Computed values

Ga5PAsSb3 (space group R3m) by PET-OMat-S (machine-learned potential) → elastic constant C44 27.75 GPa, Poisson's ratio (Hill average) 0.247, Vickers hardness (empirical estimate) 4.672 GPa, longitudinal speed of sound in a polycrystal 4.264 km/s, transverse speed of sound in a polycrystal 2.473 km/s, elastic Debye temperature 272.6 K
InAl4As4P (space group #160) by PET-MAD-S 1.6+D3(BJ) (machine-learned potential) → elastic constant C44 33.23 GPa, Poisson's ratio (Hill average) 0.268, Vickers hardness (empirical estimate) 5.708 GPa, longitudinal speed of sound in a polycrystal 5.480 km/s, transverse speed of sound in a polycrystal 3.083 km/s, elastic Debye temperature 358.6 K
LaAl2SiSn (space group #156) by PET-OMAD-S (machine-learned potential) → elastic constant C44 26.48 GPa, Poisson's ratio (Hill average) 0.366, longitudinal speed of sound in a polycrystal 4.360 km/s, transverse speed of sound in a polycrystal 2.007 km/s, elastic Debye temperature 234.6 K
In8PAs3Sb4 (space group #160) by DFT (PBEsol) → elastic constant C44 20.29 GPa, Poisson's ratio (Hill average) 0.293, Vickers hardness (empirical estimate) 3.532 GPa, longitudinal speed of sound in a polycrystal 3.791 km/s, transverse speed of sound in a polycrystal 2.050 km/s, elastic Debye temperature 216.9 K
beta-tellurium trioxide, at 6 GPa by DFT (PBEsol) → elastic constant C44 175.6 GPa, Poisson's ratio (Hill average) 0.175, longitudinal speed of sound in a polycrystal 6.454 km/s, transverse speed of sound in a polycrystal 4.049 km/s, elastic Debye temperature 596.1 K
BaSrAg2P2 (space group #164) by PBEsol+SOC → elastic constant C44 34.62 GPa, Poisson's ratio (Hill average) 0.244, longitudinal speed of sound in a polycrystal 4.369 km/s, transverse speed of sound in a polycrystal 2.542 km/s, elastic Debye temperature 292.2 K
Mg3In2O6 (space group #160) by SevenNet-l3i5 (machine-learned potential) → elastic constant C44 48.21 GPa, Poisson's ratio (Hill average) 0.325, longitudinal speed of sound in a polycrystal 6.217 km/s, transverse speed of sound in a polycrystal 3.167 km/s, elastic Debye temperature 447.2 K
YZrPSe (space group #160) by PET-MAD-S 1.6 (machine-learned potential) → elastic constant C44 70.52 GPa, Poisson's ratio (Hill average) 0.244, longitudinal speed of sound in a polycrystal 5.453 km/s, transverse speed of sound in a polycrystal 3.174 km/s, elastic Debye temperature 377.0 K
MgPdCuGa (space group #216) by rVV10+SOC → elastic constant C44 55.01 GPa, Poisson's ratio (Hill average) 0.374
TaAu5 (space group #189) by PET-MAD-S 1.6 (machine-learned potential) → elastic constant C44 35.32 GPa, Poisson's ratio (Hill average) 0.373, longitudinal speed of sound in a polycrystal 3.397 km/s, transverse speed of sound in a polycrystal 1.529 km/s, elastic Debye temperature 198.0 K
BaLa3Pd (space group #107) by PET-OMat-S (machine-learned potential) → elastic constant C44 9.18 GPa, Poisson's ratio (Hill average) 0.314, longitudinal speed of sound in a polycrystal 2.642 km/s, transverse speed of sound in a polycrystal 1.376 km/s, elastic Debye temperature 133.9 K
CdHg4Te5 (space group #119) by Stillinger-Weber (force field) → elastic constant C44 18.58 GPa, Poisson's ratio (Hill average) 0.338, longitudinal speed of sound in a polycrystal 2.871 km/s, transverse speed of sound in a polycrystal 1.422 km/s, elastic Debye temperature 147.0 K
In2GaPSb2 (space group #119) by PET-OMAD-S (machine-learned potential) → elastic constant C44 32.51 GPa, Poisson's ratio (Hill average) 0.289, Vickers hardness (empirical estimate) 3.720 GPa, longitudinal speed of sound in a polycrystal 3.914 km/s, transverse speed of sound in a polycrystal 2.133 km/s, elastic Debye temperature 229.7 K
InNi2Ga (space group #123) by SevenNet-l3i5 (machine-learned potential) → elastic constant C44 29.06 GPa, Poisson's ratio (Hill average) 0.422, longitudinal speed of sound in a polycrystal 4.165 km/s, transverse speed of sound in a polycrystal 1.531 km/s, elastic Debye temperature 214.7 K
SrHfNiAs2 (space group #119) by DFT (PBEsol) → elastic constant C44 21.42 GPa, Poisson's ratio (Hill average) 0.323, longitudinal speed of sound in a polycrystal 3.795 km/s, transverse speed of sound in a polycrystal 1.942 km/s, elastic Debye temperature 235.2 K
CdHg3Zn2Te6 (space group P3m1) by Stillinger-Weber (force field) → elastic constant C44 14.11 GPa, Poisson's ratio (Hill average) 0.336, longitudinal speed of sound in a polycrystal 3.146 km/s, transverse speed of sound in a polycrystal 1.564 km/s, elastic Debye temperature 164.9 K